{"formula": "K2NiRh2O6", "sg": "C2/m", "xc": "HSE06", "calculated band gap [eV]": 1.23}
{"formula": "LiCu2F5", "sg": "Cmcm", "xc": "HSE06", "calculated band gap [eV]": 4.70}
{"formula": "Ra2FeSbO6", "sg": "Fm-3m", "xc": "HSE06", "calculated band gap [eV]": 3.20}
{"formula": "Zr2CoAl3", "sg": "R-3m", "xc": "r2SCAN", "calculated band gap [eV]": 0.00}
{"formula": "La2Pd3Si3", "sg": "Pmmn", "xc": "HSE06", "calculated band gap [eV]": 0.00}
{"formula": "BaAg2Hg2O4", "sg": "P4/nbm", "xc": "HSE06", "calculated band gap [eV]": 2.04}
{"formula": "Hf2Mn5B4", "sg": "Fmmm", "xc": "r2SCAN", "calculated band gap [eV]": 0.00}
{"formula": "PbMgIn2Br6", "sg": "R3", "xc": "HSE06", "calculated band gap [eV]": 3.47}
{"formula": "RaMgAs2", "sg": "Fmm2", "xc": "HSE06", "calculated band gap [eV]": 0.00}
{"formula": "NiFeSe4", "sg": "P21/c", "xc": "HSE06", "calculated band gap [eV]": 1.55}
{"formula": "K2LiBP2O8", "sg": "P21/c", "xc": "HSE06", "calculated band gap [eV]": 7.35}
{"formula": "KGeClF2", "sg": "P21/m", "xc": "HSE06", "calculated band gap [eV]": 4.67}
{"formula": "La2CoPdO6", "sg": "R-3", "xc": "HSE06", "calculated band gap [eV]": 2.35}
{"formula": "Sr2Pd3CuGa4", "sg": "P-4m2", "xc": "r2SCAN", "calculated band gap [eV]": 0.00}
{"formula": "BiInGa2S6", "sg": "C2/c", "xc": "HSE06", "calculated band gap [eV]": 2.17}
{"formula": "Rb3Ag2MgF9", "sg": "P-3m1", "xc": "r2SCAN", "calculated band gap [eV]": 0.26}
{"formula": "C3H11MnNO8P2", "sg": "P-1", "xc": "HSE06", "calculated band gap [eV]": 5.54}
{"formula": "Y2Ir2Sn", "sg": "C2/c", "xc": "HSE06", "calculated band gap [eV]": 0.00}
{"formula": "Ni2TeO6", "sg": "P42/mnm", "xc": "r2SCAN+U", "calculated band gap [eV]": 0.00}
{"formula": "Co4As3P", "sg": "Pm", "xc": "HSE06", "calculated band gap [eV]": 0.00}
{"formula": "FeHP2O7", "sg": "P21/c", "xc": "HSE06", "calculated band gap [eV]": 3.97}
{"formula": "LiThPt", "sg": "P4/nmm", "xc": "r2SCAN", "calculated band gap [eV]": 0.00}
{"formula": "Y3Mn3S8", "sg": "R-3m", "xc": "HSE06", "calculated band gap [eV]": 0.00}
{"formula": "RbCrSnSe4", "sg": "Pm", "xc": "HSE06", "calculated band gap [eV]": 1.12}